Calculated properties

compound	symmetry	system	functional	work function Φ [eV]
Lu2RuAl(1 0 4) slab	P4/mmm	-	r²SCAN	3.70
HfNb3Se2(2 0 1) slab	C2/m	-	r2SCAN+rVV10	3.95
LaHf2Ir2(0 0 1) slab	I4/mmm	-	r²SCAN	2.93
rhombohedral LaCuO3(10-14) slab	-	-	r²SCAN	5.84
Al5Ge(1 5 1) slab	Cmmm	-	r²SCAN	4.23
Sc5O4N2(1 3 0) slab	Cmcm	-	r²SCAN	1.75
ScGa3Al2(0 0 1) slab	P4/mmm	-	r²SCAN	4.46
Ti2Pt2AlSb(1 0 0) slab	P-4m2	-	r²SCAN	4.13
hexagonal Ni3N(11-22) slab	-	no spin	r²SCAN	4.70
MgPtCdGa(0001) slab	P-3m1	-	r²SCAN	3.64
Co2Ni3Be4Si2(0 1 1) slab	Immm	-	r²SCAN	4.58
Sc2CuSi2(2 0 1) slab	P4/mbm	-	r²SCAN	4.12
Laves phase Mg2Ir3Si(10-12) slab	-	-	r²SCAN	4.17
Y2Ge3Cl(0 1 0) slab	Cmcm	-	r2SCAN+rVV10	3.07
OsIr2(1 0 1) slab	Immm	-	r²SCAN	5.47
Mg2Cu3Ga(11-20) slab	R-3m	-	r²SCAN	4.11